1. In2Al5As4P3 (space group R3m, no. 160): PET-OMat-S (machine-learned potential) lowest q = 0 optical phonon frequency ν_opt (minus sign if imaginary) 33.67 cm-1
2. GaAl2BSb4 (space group R3m): r2SCAN formation energy 0.02 eV atom⁻¹
3. ScNi2B2 (space group C2/c, no. 15), fixed YNi2B2 cell: PBEsol electron-phonon mass enhancement parameter λ 0.573, mean free path le of conduction electrons at room temperature 2.796 nm
4. MgPb5SSe5 (space group P2/m, no. 10), +4.5% isotropic strain within the (001) plane: r2SCAN (remark: without LO-TO splitting) top zone-centre optical mode 206 cm-1
5. SrZnSi2N4 (space group I-4): evGW@r2SCAN calculated minimum vertical band gap 3.792 eV
6. CuAt (space group F-43m): PBEsol (remark: without LO-TO splitting) top zone-centre optical mode 130 cm-1
7. CaAlAg4 (space group F-43m, no. 216): MACE-MPA-0 (machine-learned potential) arithmetic mean of the Voigt and Reuss shear moduli 16.69 GPa, VRH Young's modulus 45.78 GPa, elastic modulus C11 75.94 GPa, elastic modulus C12 51.05 GPa, elastic modulus C44 20.32 GPa, ν_VRH 0.371
8. rhombohedral boron nitride, -1% isotropic strain within the (0001) plane: LDA lowest q = 0 optical phonon frequency ν_opt (minus sign if imaginary) 715.5 cm-1
9. ScCu4Cd (space group F-43m, no. 216), -1.2% isotropic strain within the (110) plane: optPBE-vdW average volume per atom 14.7 A^3/atom
10. nickel digermanide (space group Pnnm, no. 58): r2SCAN+rVV10 formation energy -0.09 eV atom⁻¹
11. GaAsSiTe (space group P3m1): HSE06+D3(BJ) average volume per atom 24.6 A^3/atom
12. SnZr3STe7 (space group P3m1, no. 156), -2.4% isotropic strain within the (0001) plane: r2SCAN+rVV10 lowest q = 0 optical phonon frequency ν_opt (minus sign if imaginary) 13.67 cm-1
13. HfPtZn2 (space group F-43m): MACE-MPA-0 (machine-learned potential) incompressibility 146 GPa
14. VO2At (space group Cmcm), on the lattice of TaO2At: PBEsol DOS within ~0.2 eV of EF 0.457 states/eV per atom
15. BaEu4Ca (space group P4/mmm): SevenNet-l3i5 (machine-learned potential) formation energy 0.01 eV atom⁻¹
16. Hf2ZrSnSe8 (space group P3m1, no. 156): LDA calculated minimum vertical band gap 0.919 eV
17. CsCl-type potassium hydride (space group Pm-3m, no. 221), -2.4% isotropic strain within the (001) plane: PET-OMat-S+D3(BJ) (machine-learned potential) (remark: without LO-TO splitting) top zone-centre optical mode 500 cm-1
18. CaMg3H4N4 (space group P2, no. 3): TM calculated minimum vertical band gap 2.186 eV
19. PdNiGe (space group P4/nmm, no. 129), +1% [001] uniaxial strain: PBEsol calculated bandgap 0.00 eV
20. Nb4InGaC2 (space group P-6m2, no. 187): PBEsol room-temperature resistivity 23.7 μΩ·cm
21. AgInTe2O8 (space group C2/m, no. 12): r2SCAN formation energy -0.93 eV atom⁻¹
22. ScPdSi (space group P-62m, no. 189): MACE-MPA-0 (machine-learned potential) lowest q = 0 optical phonon frequency ν_opt (minus sign if imaginary) 98.07 cm-1
23. NaTaOCl4 (space group C2, no. 5), -1.6% isotropic strain within the (100) plane: rVV10 lattice parameter b 3.818 Å, c 6.760 Å, mass density 3.893 g/cc, average nearest-neighbor distance ⟨dNN⟩ 2.355 Å, shortest center-to-vertex distance in the O coordination polyhedron 1.906 Å, longest O bond length in the first coordination shell 1.912 Å
24. MoPt2-type VPt2 (space group Immm), -1.5% biaxial strain in the (010) plane: HSEsol (remark: without LO-TO splitting) top zone-centre optical mode 250 cm-1